First-principles data

crystal, symmetry, system, theory, remark, E_form [eV]
magnesium cadmium mercury sulfide MgCd₄HgS₆, Cm, "neutral vacancy on the sulfur sublattice (site 2 of 6), pure-element reservoirs, 36-atom supercell", LAK, doubtful: it includes the strain energy of another functional's geometry, 3.04
strontium aluminum sulfide SrAl₂S₄, Cccm, "neutral strontium-on-aluminum antisite, pure-element reservoirs, 28-atom supercell", SOGGA, doubtful: it includes the strain energy of another functional's geometry, 0.91
CuFeCl3Br, P1, "neutral Br vacancy, 24-atom cell, from the pure elements", PBEsol, -, 1.70
SnGe7, Imm2, "neutral Ge-on-Sn antisite, 32-atom cell, Ge-rich", PET-MAD-S 1.6 (machine-learned potential), -, 0.14
Au15AgIn4, P4/mmm, "neutral In vacancy (site 2 of 2), 40-atom cell, from the pure elements", PET-OMat-S (machine-learned potential), -, 0.56
zirconium tantalum carbide ZrTa₂C₃, I4/mmm, "neutral vacancy on the carbon sublattice (next to 2 Ta and 4 Zr), pure-element reservoirs, 30-atom supercell", PBEsol, -, 0.51
barium gallium germanide BaGa₂Ge₂, Cmcm, "neutral vacancy on the gallium sublattice, pure-element reservoirs, 30-atom supercell", r2SCAN, -, 1.74
strontium titanium aluminum oxide Sr₃Ti₂AlO₉, P3̄m1, "neutral vacancy on the oxygen sublattice (next to 1 Al and 1 Ti), pure-element reservoirs, 45-atom supercell", r2SCAN+rVV10, -, 0.11
Pb4CdS5, Immm, "neutral Pb interstitial, 30-atom cell, from the pure elements", r2SCAN, -, 2.23
ZnGa₃Al₁₂ intermetallic, P4/mmm, "neutral vacancy on the aluminum sublattice (site 4 of 5), pure-element reservoirs, 32-atom supercell", PBEsol, doubtful, 0.34
SnPbSSe, P2/m, "neutral lead interstitial, pure-element reservoirs, 32-atom supercell", LAK, doubtful: it includes the strain energy of another functional's geometry, 2.97
ordered Cd₀.₃₇₅Zn₀.₆₂₅Se, Pmm2, "neutral vacancy on the zinc sublattice (site 5 of 5), pure-element reservoirs, 32-atom supercell", r2SCAN, -, 3.79